Computed values

* ZrHfN2 (P-6m2): GGA-PBEsol theoretical band gap 0.00 eV
* orthorhombic NbTa (Cmmm): HSE06 theoretical band gap 0.00 eV
* tetragonal Ti$_3$Ta$_2$Zr (P4/mmm): MS1 theoretical band gap 0.00 eV
* ReO3-type WO$_3$, biaxial ε$_∥$ = +3.6%, (111) plane: PBEsol+SOC lowest optical phonon at the zone centre (negative if imaginary) -355.6 cm⁻¹
* orthorhombic Ba$_3$Br$_5$Cl (Amm2): optB88-vdW (remark: doubtful) hole mass (harmonic mean over directions) 1.432 m_e
* tetragonal Al$_2$ZnMo (I4/mmm): r²SCAN (remark: doubtful) resistivity at 300 K 13.8 μΩ cm
* BeAgVO4 (I-4): r²SCAN mean electron effective mass 2.00 electron masses
* rhombohedral BiAuS$_2$ (R$\bar{3}$m), biaxial ε$_∥$ = +0.75%, (0001) plane: GGA-PBEsol lowest optical phonon at the zone centre (negative if imaginary) 42.71 cm⁻¹, mean electronic relative permittivity 9.872, long-wavelength refractive index (mean over directions) 3.142
* trigonal AlGaAsSb (P3m1): GGA-PBEsol elastic constant C44 30.26 GPa, Poisson's ratio (Hill average) 0.264, Vickers hardness (empirical estimate) 5.093 GPa, longitudinal speed of sound in a polycrystal 4.710 km/s, transverse speed of sound in a polycrystal 2.669 km/s, elastic Debye temperature 299.3 K
* rhombohedral Zn$_4$Mg$_3$Se$_7$ (R3m): GGA-PBEsol elastic constant C13 35.79 GPa, elastic constant C33 101.0 GPa, elastic constant C44 15.99 GPa, Poisson's ratio (Hill average) 0.337, longitudinal speed of sound in a polycrystal 4.365 km/s, transverse speed of sound in a polycrystal 2.167 km/s
* hcp Ag (P6$_3$/mmc), +1.5% [11$\bar{2}$0]/[0001] shear strain: r²SCAN (remark: without LO-TO splitting) highest zone-center phonon frequency 161 cm⁻¹
* TiV4W (F-43m), -2% biaxial strain in the (001) plane: TM density of states within about 0.2 eV of the Fermi level 1.478 states/eV per atom, energy relative to the unstrained cell 9.677 meV/atom, mean in-plane stress, positive in tension -5.715 GPa